InAg<sub>2</sub>Mg<sub>8</sub> (#44), (010) facet, 7.1 Å film; r2SCAN meta-GGA; work function φ: 3.64 eV
Y<sub>3</sub>AsS<sub>2</sub> (#164), (11-20) facet, 7.9 Å film; r²SCAN+SOC; work function φ: 2.99 eV